Relaxed structures from a DFT study of Si on Ge's site next to interstitial H in Ge (Fd-3m)

They can include metastable forms and reference structures, such as a clean host or a free molecule. Learned potentials proposed many of the starting structures, and made any amorphous part.

A periodic cell (Ge215HSi, charge -1), relaxed in HSE06:
217
Lattice="-16.9712 0.0001 0 -0.0001 16.9732 0 0 0 -16.9735" pbc="T T T"
Ge -16.253 0.709 -16.294
Ge -10.605 0.712 -16.269
Ge -4.95 0.702 -16.266
Ge -7.779 3.537 -16.266
Ge -2.12 3.547 -16.294
Ge -10.619 6.362 -16.263
Ge -4.943 6.362 -16.264
Ge -13.439 9.182 -16.263
Ge -7.782 9.19 -16.266
Ge -2.116 9.195 -16.269
Ge -16.263 12.022 -16.266
Ge -10.61 12.019 -16.266
Ge -4.95 12.02 -16.266
Ge -13.438 14.858 -16.264
Ge -7.781 14.851 -16.266
Ge -2.127 14.852 -16.266
Ge -13.493 3.58 -16.208
Ge -16.22 6.307 -16.208
Ge -12.025 2.137 -14.875
Ge -6.361 2.123 -14.854
Ge -0.721 2.108 -14.91
Ge -9.197 4.95 -14.851
Ge -3.525 4.949 -14.851
Ge -6.363 7.778 -14.853
Ge -0.692 7.776 -14.875
Ge -14.85 10.604 -14.851
Ge -3.533 10.606 -14.852
Ge -12.023 13.438 -14.853
Ge -6.374 13.427 -14.852
Ge -0.705 13.44 -14.854
Ge -14.851 16.277 -14.851
Ge -9.195 16.268 -14.852
Ge -12.047 7.754 -14.839
Ge -9.203 10.598 -14.85
Ge -3.549 16.253 -14.846
Ge -15.032 4.768 -14.669
Ge -2.122 0.707 -13.468
Ge -13.493 6.307 -13.482
Ge -13.407 0.709 -13.448
Ge -7.777 0.709 -13.438
Ge -10.614 3.536 -13.438
Ge -4.945 3.535 -13.436
Ge -7.779 6.364 -13.438
Ge -2.12 6.393 -13.448
Ge -16.264 9.187 -13.438
Ge -10.621 9.179 -13.441
Ge -4.954 9.197 -13.436
Ge -13.436 12.022 -13.438
Ge -7.787 12.014 -13.439
Ge -2.12 12.024 -13.438
Ge -10.604 14.848 -13.436
Ge -4.962 14.84 -13.44
Ge -16.265 14.857 -13.436
Si -16.576 3.224 -13.125
H -0.518 2.31 -12.212
Ge -14.792 2.108 -12.009
Ge -9.194 2.125 -12.026
Ge -3.514 2.129 -12.03
Ge -12.025 4.973 -12.038
Ge -6.361 4.952 -12.025
Ge -0.721 5.008 -12.009
Ge -14.827 7.776 -12.038
Ge -9.191 7.783 -12.024
Ge -3.541 7.783 -12.023
Ge -12.018 10.61 -12.024
Ge -6.365 10.612 -12.023
Ge -0.704 10.607 -12.026
Ge -14.848 13.44 -12.025
Ge -9.189 13.436 -12.023
Ge -3.533 13.441 -12.023
Ge -12.017 16.261 -12.023
Ge -6.36 16.269 -12.023
Ge -0.7 16.287 -12.03
Ge -16.234 0.707 -10.608
Ge -10.606 0.708 -10.609
Ge -4.939 0.717 -10.619
Ge -13.407 3.547 -10.61
Ge -7.777 3.537 -10.61
Ge -2.122 3.566 -10.608
Ge -16.253 6.393 -10.61
Ge -10.605 6.367 -10.613
Ge -4.95 6.364 -10.603
Ge -13.433 9.195 -10.613
Ge -7.778 9.197 -10.609
Ge -2.121 9.195 -10.609
Ge -16.263 12.024 -10.61
Ge -10.604 12.023 -10.609
Ge -4.947 12.025 -10.609
Ge -13.436 14.852 -10.603
Ge -7.776 14.854 -10.609
Ge -2.111 14.862 -10.619
Ge -12.017 2.122 -9.189
Ge -6.36 2.122 -9.197
Ge -0.7 2.129 -9.215
Ge -14.851 4.949 -9.205
Ge -3.549 4.944 -9.181
Ge -9.194 4.95 -9.196
Ge -12.021 7.78 -9.197
Ge -6.366 7.78 -9.195
Ge -0.707 7.783 -9.189
Ge -14.85 10.607 -9.196
Ge -9.193 10.608 -9.193
Ge -3.536 10.608 -9.194
Ge -12.021 13.435 -9.195
Ge -6.362 13.439 -9.195
Ge -0.707 13.441 -9.197
Ge -14.856 16.253 -9.181
Ge -9.193 16.266 -9.194
Ge -3.529 16.272 -9.2
Ge -13.436 0.702 -7.78
Ge -7.776 0.708 -7.782
Ge -2.111 0.717 -7.79
Ge -16.265 3.535 -7.785
Ge -10.604 3.535 -7.776
Ge -4.962 3.539 -7.768
Ge -13.438 6.363 -7.786
Ge -7.781 6.364 -7.779
Ge -2.127 6.364 -7.78
Ge -16.265 9.197 -7.776
Ge -10.608 9.193 -7.779
Ge -4.95 9.193 -7.779
Ge -13.436 12.02 -7.779
Ge -7.777 12.024 -7.78
Ge -2.121 12.025 -7.782
Ge -16.261 14.84 -7.768
Ge -10.608 14.851 -7.779
Ge -4.945 14.857 -7.785
Ge -14.848 2.123 -6.368
Ge -9.189 2.121 -6.364
Ge -3.533 2.122 -6.369
Ge -12.023 4.952 -6.366
Ge -6.374 4.951 -6.355
Ge -0.705 4.952 -6.368
Ge -14.849 7.778 -6.366
Ge -9.195 7.778 -6.363
Ge -3.535 7.78 -6.363
Ge -12.023 10.606 -6.363
Ge -6.364 10.608 -6.365
Ge -0.707 10.612 -6.364
Ge -14.85 13.427 -6.355
Ge -9.193 13.437 -6.365
Ge -3.535 13.439 -6.367
Ge -12.021 16.267 -6.363
Ge -6.362 16.266 -6.367
Ge -0.707 16.269 -6.369
Ge -16.263 0.709 -4.952
Ge -10.604 0.707 -4.951
Ge -4.947 0.708 -4.953
Ge -13.436 3.537 -4.95
Ge -2.12 3.537 -4.952
Ge -16.263 6.364 -4.95
Ge -2.121 9.196 -4.951
Ge -4.949 12.024 -4.952
Ge -7.777 14.852 -4.952
Ge -2.121 14.854 -4.953
Ge -7.787 3.537 -4.942
Ge -10.61 6.364 -4.947
Ge -4.95 6.364 -4.948
Ge -13.436 9.191 -4.947
Ge -7.779 9.193 -4.95
Ge -16.263 12.014 -4.942
Ge -10.608 12.022 -4.95
Ge -13.436 14.851 -4.948
Ge -12.018 2.123 -3.538
Ge -6.365 2.121 -3.54
Ge -0.704 2.124 -3.535
Ge -14.85 4.95 -3.532
Ge -9.203 4.948 -3.526
Ge -3.533 4.95 -3.534
Ge -12.026 7.774 -3.53
Ge -6.366 7.778 -3.534
Ge -0.706 7.783 -3.538
Ge -14.852 10.598 -3.526
Ge -9.195 10.606 -3.534
Ge -3.537 10.608 -3.536
Ge -12.023 13.435 -3.534
Ge -6.364 13.437 -3.536
Ge -0.707 13.436 -3.54
Ge -14.85 16.268 -3.534
Ge -9.193 16.265 -3.536
Ge -3.536 16.266 -3.536
Ge -13.433 0.712 -2.123
Ge -7.778 0.707 -2.124
Ge -2.121 0.708 -2.123
Ge -16.264 3.536 -2.115
Ge -10.621 3.539 -2.107
Ge -4.954 3.535 -2.125
Ge -13.439 6.362 -2.11
Ge -7.782 6.364 -2.118
Ge -2.116 6.367 -2.123
Ge -16.261 9.18 -2.107
Ge -10.61 9.191 -2.119
Ge -4.951 9.193 -2.12
Ge -13.436 12.019 -2.118
Ge -7.779 12.022 -2.121
Ge -2.121 12.023 -2.124
Ge -16.265 14.848 -2.125
Ge -10.608 14.851 -2.12
Ge -4.95 14.851 -2.121
Ge -14.827 2.137 -0.704
Ge -9.191 2.123 -0.711
Ge -3.541 2.122 -0.711
Ge -12.047 4.937 -0.682
Ge -6.363 4.952 -0.706
Ge -0.692 4.973 -0.704
Ge -14.863 7.754 -0.682
Ge -9.199 7.774 -0.702
Ge -3.533 7.78 -0.708
Ge -12.026 10.602 -0.702
Ge -6.366 10.606 -0.706
Ge -0.706 10.61 -0.711
Ge -14.849 13.438 -0.706
Ge -9.195 13.435 -0.706
Ge -3.535 13.435 -0.708
Ge -12.021 16.269 -0.708
Ge -6.366 16.267 -0.708
Ge -0.707 16.261 -0.711

A periodic cell (Ge215HSi, net moment 1 μB), relaxed in HSE06:
217
Lattice="-16.9712 0.0001 0 -0.0001 16.9732 0 0 0 -16.9735" pbc="T T T"
Ge -16.262 0.707 -16.264
Ge -10.603 0.704 -16.271
Ge -4.929 0.702 -16.287
Ge -13.437 3.538 -16.266
Ge -7.775 3.535 -16.267
Ge -2.12 3.535 -16.262
Ge -16.265 6.366 -16.261
Ge -10.606 6.363 -16.264
Ge -4.949 6.362 -16.267
Ge -13.434 9.193 -16.262
Ge -7.776 9.189 -16.269
Ge -2.121 9.193 -16.266
Ge -16.26 12.022 -16.267
Ge -10.601 12.002 -16.287
Ge -4.948 12.021 -16.269
Ge -13.434 14.849 -16.267
Ge -7.773 14.847 -16.276
Ge -2.116 14.849 -16.269
Ge -12.019 2.12 -14.859
Ge -6.331 2.12 -14.885
Ge -3.535 4.951 -14.85
Ge -6.363 7.775 -14.853
Ge -14.85 10.608 -14.85
Ge -9.19 10.602 -14.857
Ge -3.534 10.607 -14.852
Ge -12.019 13.404 -14.885
Ge -6.361 13.435 -14.855
Ge -0.702 13.436 -14.854
Ge -9.186 16.26 -14.861
Ge -3.529 16.264 -14.857
Ge -0.702 2.123 -14.847
Ge -9.193 4.948 -14.85
Ge -14.849 4.95 -14.848
Ge -12.022 7.774 -14.847
Ge -0.708 7.781 -14.849
Ge -14.846 16.267 -14.85
Ge -7.732 0.697 -13.484
Ge -10.596 14.805 -13.484
Ge -13.43 0.715 -13.437
Ge -2.12 0.707 -13.439
Ge -16.257 3.536 -13.428
Ge -10.614 3.531 -13.437
Ge -4.949 3.535 -13.44
Ge -13.435 6.358 -13.428
Ge -7.779 6.363 -13.437
Ge -2.121 6.364 -13.437
Ge -16.263 9.194 -13.438
Ge -10.607 9.193 -13.439
Ge -4.947 9.188 -13.44
Ge -13.434 12.022 -13.44
Ge -7.773 12.014 -13.442
Ge -2.116 12.02 -13.44
Ge -4.941 14.847 -13.442
Ge -16.262 14.853 -13.437
Ge -9.12 2.129 -12.096
Ge -12.028 16.193 -12.096
Ge -14.843 2.122 -12.004
Ge -3.534 2.123 -12.025
Ge -12.021 4.944 -12.004
Ge -6.366 4.948 -12.023
Ge -0.708 4.953 -12.02
Ge -14.852 7.781 -12.02
Ge -9.192 7.78 -12.024
Ge -3.535 7.777 -12.022
Ge -12.022 10.607 -12.025
Ge -6.359 10.602 -12.025
Ge -0.705 10.608 -12.022
Ge -14.846 13.44 -12.023
Ge -9.186 13.428 -12.029
Ge -3.529 13.432 -12.025
Ge -6.355 16.26 -12.029
Ge -0.708 16.266 -12.024
Ge -10.327 0.428 -10.888
Ge -16.271 0.71 -10.606
Ge -4.945 0.704 -10.612
Ge -7.778 3.531 -10.601
Ge -2.123 3.538 -10.608
Ge -13.483 3.584 -10.576
Ge -16.289 6.39 -10.606
Ge -10.609 6.372 -10.606
Ge -4.952 6.363 -10.609
Ge -13.437 9.196 -10.608
Ge -7.777 9.193 -10.609
Ge -2.123 9.196 -10.61
Ge -16.262 12.025 -10.609
Ge -10.603 12.019 -10.612
Ge -4.929 12.002 -10.614
Ge -7.732 14.805 -10.619
Ge -13.43 14.852 -10.601
Ge -2.12 14.851 -10.609
H -11.342 1.443 -9.873
Ge -6.357 2.12 -9.196
Ge -0.711 2.126 -9.19
Ge -9.211 4.944 -9.195
Ge -14.891 4.992 -9.18
Ge -3.537 4.952 -9.194
Ge -12.026 7.784 -9.19
Ge -6.369 7.774 -9.193
Ge -0.721 7.793 -9.188
Ge -14.851 10.61 -9.194
Ge -9.191 10.607 -9.194
Ge -3.528 10.601 -9.193
Ge -12.019 13.43 -9.196
Ge -6.331 13.404 -9.196
Ge -0.702 13.443 -9.193
Ge -9.12 16.193 -9.187
Ge -14.843 16.285 -9.195
Ge -3.534 16.264 -9.194
Si -12.256 2.357 -8.96
Ge -7.778 0.715 -7.785
Ge -2.123 0.708 -7.778
Ge -16.277 3.546 -7.77
Ge -4.95 3.538 -7.778
Ge -13.445 6.378 -7.77
Ge -7.788 6.358 -7.78
Ge -2.128 6.371 -7.777
Ge -16.269 9.201 -7.777
Ge -10.607 9.196 -7.778
Ge -4.954 9.193 -7.781
Ge -13.437 12.023 -7.778
Ge -7.775 12.022 -7.781
Ge -2.12 12.027 -7.781
Ge -4.949 14.849 -7.781
Ge -16.257 14.861 -7.78
Ge -10.614 14.852 -7.785
Ge -13.483 0.741 -7.732
Ge -10.64 3.584 -7.732
Ge -9.211 2.122 -6.372
Ge -3.537 2.123 -6.364
Ge -6.368 4.95 -6.366
Ge -0.718 4.958 -6.358
Ge -14.857 7.791 -6.358
Ge -9.195 7.781 -6.363
Ge -3.542 7.782 -6.363
Ge -12.022 10.61 -6.364
Ge -6.366 10.608 -6.365
Ge -0.71 10.615 -6.363
Ge -14.849 13.441 -6.366
Ge -9.193 13.44 -6.368
Ge -3.535 13.439 -6.365
Ge -12.021 16.285 -6.372
Ge -6.367 16.267 -6.368
Ge -0.708 16.269 -6.363
Ge -14.891 2.136 -6.324
Ge -12.035 4.992 -6.324
Ge -4.952 0.707 -4.953
Ge -7.788 3.536 -4.958
Ge -7.778 9.194 -4.952
Ge -2.123 9.196 -4.95
Ge -10.606 12.025 -4.953
Ge -4.949 12.022 -4.954
Ge -13.435 14.861 -4.958
Ge -7.779 14.853 -4.953
Ge -2.121 14.852 -4.952
Ge -16.289 0.71 -4.926
Ge -10.609 0.71 -4.944
Ge -13.445 3.546 -4.938
Ge -2.128 3.539 -4.945
Ge -16.268 6.369 -4.947
Ge -10.609 6.39 -4.926
Ge -4.955 6.366 -4.95
Ge -13.438 9.201 -4.945
Ge -16.265 12.028 -4.95
Ge -12.026 2.126 -3.532
Ge -6.369 2.123 -3.542
Ge -0.721 2.128 -3.523
Ge -14.857 4.958 -3.525
Ge -9.195 4.953 -3.535
Ge -3.542 4.953 -3.534
Ge -12.027 7.794 -3.522
Ge -6.367 7.781 -3.535
Ge -0.71 7.783 -3.533
Ge -14.852 10.615 -3.534
Ge -9.193 10.608 -3.539
Ge -3.537 10.61 -3.536
Ge -12.022 13.443 -3.542
Ge -6.363 13.436 -3.541
Ge -0.708 13.441 -3.535
Ge -14.852 16.269 -3.535
Ge -9.192 16.266 -3.536
Ge -3.535 16.267 -3.539
Ge -13.437 0.708 -2.12
Ge -7.777 0.707 -2.123
Ge -2.123 0.706 -2.12
Ge -16.269 3.539 -2.115
Ge -10.607 3.538 -2.12
Ge -4.954 3.535 -2.123
Ge -13.438 6.371 -2.115
Ge -7.778 6.364 -2.122
Ge -2.123 6.366 -2.12
Ge -16.264 9.196 -2.12
Ge -10.606 9.196 -2.12
Ge -4.95 9.193 -2.123
Ge -13.434 12.027 -2.123
Ge -7.776 12.021 -2.127
Ge -2.121 12.023 -2.123
Ge -4.947 14.849 -2.127
Ge -16.263 14.852 -2.122
Ge -10.607 14.851 -2.123
Ge -14.851 2.123 -0.706
Ge -9.191 2.123 -0.709
Ge -3.528 2.124 -0.715
Ge -12.022 4.952 -0.706
Ge -6.366 4.951 -0.708
Ge -0.71 4.953 -0.701
Ge -14.852 7.782 -0.701
Ge -9.193 7.777 -0.708
Ge -3.537 7.78 -0.706
Ge -12.023 10.601 -0.715
Ge -6.364 10.607 -0.709
Ge -0.707 10.61 -0.706
Ge -14.85 13.439 -0.708
Ge -9.19 13.432 -0.714
Ge -3.534 13.437 -0.709
Ge -12.022 16.265 -0.709
Ge -6.359 16.264 -0.714
Ge -0.705 16.267 -0.708

A periodic cell (Ge215HSi, charge +1), relaxed in HSE06:
217
Lattice="-16.9712 0.0001 0 -0.0001 16.9732 0 0 0 -16.9735" pbc="T T T"
Ge -16.266 0.708 -16.268
Ge -10.604 0.704 -16.276
Ge -4.937 0.702 -16.279
Ge -13.439 3.539 -16.271
Ge -7.779 3.537 -16.269
Ge -2.121 3.536 -16.264
Ge -16.265 6.366 -16.264
Ge -10.608 6.367 -16.268
Ge -4.949 6.364 -16.267
Ge -13.436 9.193 -16.264
Ge -7.776 9.19 -16.27
Ge -2.121 9.193 -16.267
Ge -16.263 12.022 -16.267
Ge -10.602 12.01 -16.278
Ge -4.947 12.019 -16.27
Ge -7.77 14.843 -16.277
Ge -2.118 14.849 -16.27
Ge -13.436 14.852 -16.269
Ge -12.02 2.12 -14.868
Ge -6.342 2.127 -14.874
Ge -14.85 4.95 -14.852
Ge -9.191 4.955 -14.854
Ge -3.535 4.952 -14.852
Ge -6.362 7.778 -14.854
Ge -0.708 7.78 -14.851
Ge -14.851 10.608 -14.852
Ge -9.191 10.602 -14.857
Ge -3.534 10.606 -14.853
Ge -12.027 13.415 -14.874
Ge -6.36 13.433 -14.856
Ge -0.706 13.435 -14.854
Ge -14.855 16.264 -14.854
Ge -9.186 16.259 -14.87
Ge -3.53 16.264 -14.857
Ge -0.705 2.121 -14.85
Ge -12.021 7.777 -14.85
Ge -13.44 0.721 -13.451
Ge -7.739 0.689 -13.477
Ge -10.621 3.541 -13.452
Ge -10.588 14.812 -13.477
Ge -2.121 0.707 -13.44
Ge -16.261 3.538 -13.435
Ge -4.948 3.537 -13.437
Ge -13.437 6.361 -13.435
Ge -7.778 6.367 -13.438
Ge -2.121 6.364 -13.438
Ge -16.264 9.193 -13.438
Ge -10.607 9.193 -13.44
Ge -4.947 9.19 -13.44
Ge -13.436 12.02 -13.437
Ge -7.77 12.011 -13.446
Ge -2.118 12.019 -13.44
Ge -4.939 14.843 -13.446
Ge -16.267 14.851 -13.438
Ge -9.125 2.159 -12.091
Ge -12.059 16.198 -12.091
Ge -14.855 2.115 -12.013
Ge -3.533 2.122 -12.025
Ge -12.014 4.955 -12.013
Ge -6.362 4.955 -12.025
Ge -0.709 4.95 -12.022
Ge -14.85 7.781 -12.022
Ge -9.19 7.784 -12.026
Ge -3.534 7.778 -12.023
Ge -12.022 10.605 -12.025
Ge -6.359 10.602 -12.025
Ge -0.706 10.606 -12.024
Ge -14.855 13.435 -12.025
Ge -9.186 13.419 -12.029
Ge -3.53 13.432 -12.025
Ge -6.346 16.259 -12.029
Ge -0.712 16.263 -12.026
Ge -10.353 0.453 -10.862
Ge -16.278 0.708 -10.607
Ge -4.941 0.704 -10.612
Ge -7.765 3.541 -10.595
Ge -2.123 3.538 -10.608
Ge -13.475 3.575 -10.603
Ge -16.28 6.381 -10.611
Ge -10.608 6.379 -10.607
Ge -4.949 6.367 -10.607
Ge -13.438 9.195 -10.608
Ge -7.776 9.193 -10.608
Ge -2.122 9.194 -10.61
Ge -16.266 12.021 -10.607
Ge -10.604 12.013 -10.612
Ge -4.938 12.01 -10.614
Ge -13.441 14.838 -10.595
Ge -7.739 14.812 -10.627
Ge -2.121 14.849 -10.608
H -11.33 1.431 -9.883
Ge -6.349 2.12 -9.196
Ge -0.714 2.125 -9.19
Ge -14.881 4.982 -9.176
Ge -9.202 4.955 -9.201
Ge -3.535 4.953 -9.194
Ge -12.025 7.786 -9.19
Ge -6.366 7.777 -9.194
Ge -0.715 7.787 -9.189
Ge -14.852 10.608 -9.194
Ge -9.19 10.605 -9.193
Ge -3.531 10.603 -9.192
Ge -12.02 13.421 -9.196
Ge -6.342 13.414 -9.189
Ge -0.705 13.439 -9.194
Ge -9.125 16.198 -9.156
Ge -14.855 16.275 -9.201
Ge -3.533 16.263 -9.193
Si -12.238 2.338 -8.977
Ge -7.765 0.721 -7.775
Ge -2.123 0.707 -7.777
Ge -16.281 3.544 -7.772
Ge -4.945 3.539 -7.776
Ge -13.443 6.381 -7.772
Ge -7.781 6.361 -7.778
Ge -2.127 6.37 -7.777
Ge -16.269 9.199 -7.777
Ge -10.607 9.195 -7.777
Ge -4.953 9.193 -7.779
Ge -13.439 12.018 -7.776
Ge -7.779 12.02 -7.779
Ge -2.121 12.025 -7.779
Ge -10.621 14.837 -7.775
Ge -16.261 14.854 -7.778
Ge -4.948 14.852 -7.779
Ge -13.475 0.712 -7.74
Ge -10.612 3.575 -7.74
Ge -9.202 2.115 -6.36
Ge -3.535 2.122 -6.363
Ge -6.364 4.95 -6.365
Ge -0.718 4.959 -6.357
Ge -14.858 7.79 -6.357
Ge -9.193 7.781 -6.365
Ge -3.54 7.782 -6.363
Ge -12.022 10.608 -6.362
Ge -6.364 10.608 -6.364
Ge -0.71 10.612 -6.363
Ge -14.85 13.437 -6.365
Ge -9.191 13.435 -6.36
Ge -3.536 13.437 -6.364
Ge -12.014 16.275 -6.36
Ge -6.362 16.264 -6.36
Ge -0.709 16.266 -6.365
Ge -14.881 2.14 -6.334
Ge -12.039 4.982 -6.334
Ge -7.781 3.538 -4.954
Ge -7.778 9.193 -4.951
Ge -4.949 12.021 -4.952
Ge -13.437 14.854 -4.954
Ge -2.121 14.85 -4.951
Ge -16.28 0.704 -4.935
Ge -10.608 0.708 -4.937
Ge -4.948 0.708 -4.949
Ge -13.443 3.544 -4.934
Ge -2.127 3.538 -4.946
Ge -16.268 6.369 -4.946
Ge -10.604 6.381 -4.935
Ge -4.952 6.366 -4.949
Ge -13.438 9.199 -4.946
Ge -2.123 9.195 -4.95
Ge -16.266 12.024 -4.949
Ge -10.608 12.021 -4.949
Ge -7.778 14.851 -4.948
Ge -12.025 2.125 -3.53
Ge -6.366 2.122 -3.539
Ge -0.715 2.126 -3.529
Ge -14.858 4.959 -3.525
Ge -9.193 4.951 -3.535
Ge -3.54 4.953 -3.533
Ge -12.026 7.787 -3.528
Ge -6.365 7.78 -3.536
Ge -0.71 7.782 -3.533
Ge -14.852 10.612 -3.533
Ge -9.192 10.606 -3.537
Ge -3.536 10.608 -3.536
Ge -12.021 13.439 -3.539
Ge -6.362 13.435 -3.538
Ge -0.708 13.438 -3.536
Ge -14.85 16.266 -3.535
Ge -9.19 16.263 -3.531
Ge -3.534 16.265 -3.537
Ge -13.438 0.707 -2.12
Ge -7.776 0.707 -2.122
Ge -2.122 0.706 -2.121
Ge -16.269 3.538 -2.116
Ge -10.607 3.538 -2.12
Ge -4.953 3.536 -2.122
Ge -13.438 6.37 -2.116
Ge -7.778 6.364 -2.123
Ge -2.123 6.366 -2.12
Ge -16.265 9.195 -2.12
Ge -10.606 9.195 -2.121
Ge -4.949 9.193 -2.122
Ge -13.436 12.025 -2.122
Ge -7.776 12.019 -2.125
Ge -2.121 12.022 -2.122
Ge -10.607 14.849 -2.122
Ge -4.947 14.849 -2.126
Ge -16.264 14.851 -2.123
Ge -14.852 2.122 -0.708
Ge -9.19 2.123 -0.711
Ge -3.531 2.124 -0.712
Ge -12.021 4.953 -0.708
Ge -6.365 4.952 -0.708
Ge -0.71 4.953 -0.703
Ge -14.852 7.782 -0.703
Ge -9.192 7.778 -0.709
Ge -3.536 7.78 -0.707
Ge -12.024 10.604 -0.712
Ge -6.363 10.606 -0.709
Ge -0.708 10.608 -0.707
Ge -14.851 13.437 -0.708
Ge -9.191 13.432 -0.713
Ge -3.534 13.436 -0.709
Ge -12.022 16.264 -0.711
Ge -6.359 16.264 -0.714
Ge -0.706 16.265 -0.709
